Simulation summary

With r2SCAN+rVV10 shifted to the HSE06 gap, we obtain for C₃H₈ON₂ (Fdd2) a photon energy hν at the 1 per micron onset of direct absorption of 6.60 eV, a calculated onset–gap separation (E_onset − E_gap) of 0.72 eV, a photon energy hν at the 10 per micron onset of direct absorption of 6.80 eV, a 589 nm absorption coefficient due to k-conserving transitions of 0.00 per μm and an ideal PCE at 0.5 μm absorber thickness (direct transitions only) of 0.0 %.

With r2SCAN+rVV10, we obtain for As3 La8 Se1 Te4 (R3̄m) (remark: metallic, and in good metals electrons carry most of the heat) a B/G ratio of 1.82, a longitudinal sound velocity vL of 4.22 km/s, a vt of 2.38 km/s, a Debye-averaged speed of sound of 2.64 km/s, a Debye temperature θD of 249 K and a lower limit of lattice thermal conductivity of 0.50 W/(m K).

With r2SCAN+rVV10, we obtain for Ba1 Sb1 Sc1 (P4/nmm) an abs(m_spin) on Ba (SOC) of 0.21 μB, an abs(m_spin) on Sc (SOC) of 0.78 μB and a total spin mag. moment incl. SO coupling of 1.95 μB per formula unit.

Calculations on Dy2 Fe3 Si5 (P4/mnc) with r²SCAN yield a mean atomic volume of 14.5 Å³ per atom.

With r2SCAN+rVV10, we obtain for Au1 Rh1 Te4 (C2/m) a Te 5p orbital occupancy per atom of 4.1 and an occupied Te 5p band center relative to the Fermi level of -3.49 eV.

Calculations on C2H8CoMoN2O4 (P21/c) with r2SCAN+rVV10 yield an average Bader volume of N of 12.2 Å³, an average Bader volume of H of 4.8 Å³, an average Bader volume of Co of 9.1 Å³, an average Bader volume of Mo of 11.2 Å³, an average Bader volume of C of 7.5 Å³ and an average Bader volume of O of 16.3 Å³.

With r²SCAN, we obtain for B1 Ca2 Ni6 Si1 (R3̄m) a magnitude of the Ni quadrupole coupling constant of 6.53 MHz, a highest pure quadrupole resonance frequency of nickel of 3.29 MHz, a Si-site Vzz of -5.45 ×10²¹ V/m², a Si quadrupolar asymmetry parameter ηQ of 0.00, a B-site Vzz of 0.44 ×10²¹ V/m² and a B quadrupolar asymmetry parameter ηQ of 0.00.

Calculations on Cu2 Mn1 O7 Sr2 Y1 (Ima2) with r2SCAN+U yield a Bader partial charge averaged over Sr sites of 1.61 e, a Bader partial charge averaged over Y sites of 2.24 e, a Bader partial charge averaged over Cu sites of 1.11 e, a Bader partial charge averaged over Mn sites of 1.67 e and a Bader partial charge averaged over O sites of -1.33 e.